Task: estimate the r2SCAN meta-GGA result for Ge segregated at the Σ9 (114)[11̄0] symmetric tilt grain boundary in fcc Rh (one solute atom per 1.23 nm²) (remark: this method missed its lab check).
Answer: min E_seg vs. substitutional solute in bulk Rh (E_seg < 0: segregation favored) -0.36 eV